Computed values

[r2SCAN meta-GGA] Mn6Co5Ge (Cmmm): plasma energy = 3.12 eV, Fermi velocity vF (rms) = 2.87 ×10⁵ m/s, product of resistivity and mean free path = 17.5 ×10⁻¹⁶ Ω m², lowest plasma frequency ωp = 3.03 eV, Drude plasma energy (maximum over directions) = 3.18 eV, ρ × λ (best axis) = 16.1 ×10⁻¹⁶ Ω m²
[r2SCAN meta-GGA] Y2Pt2Al (Immm): plasma energy = 4.24 eV, Fermi velocity vF (rms) = 5.07 ×10⁵ m/s, product of resistivity and mean free path = 15.6 ×10⁻¹⁶ Ω m², lowest plasma frequency ωp = 2.55 eV, Drude plasma energy (maximum over directions) = 5.63 eV, ρ × λ (best axis) = 10.4 ×10⁻¹⁶ Ω m²
[r2SCAN meta-GGA] Ca4AgIn (P21/m): plasma energy = 2.27 eV, Fermi velocity vF (rms) = 3.06 ×10⁵ m/s, product of resistivity and mean free path = 32.2 ×10⁻¹⁶ Ω m², lowest plasma frequency ωp = 2.03 eV, Drude plasma energy (maximum over directions) = 2.54 eV, ρ × λ (best axis) = 27.0 ×10⁻¹⁶ Ω m²
[r2SCAN meta-GGA] Ba2IrAuC (P4/mmm): plasma energy = 4.09 eV, Fermi velocity vF (rms) = 5.82 ×10⁵ m/s, product of resistivity and mean free path = 18.7 ×10⁻¹⁶ Ω m², lowest plasma frequency ωp = 2.70 eV, Drude plasma energy (maximum over directions) = 5.97 eV, ρ × λ (best axis) = 9.46 ×10⁻¹⁶ Ω m²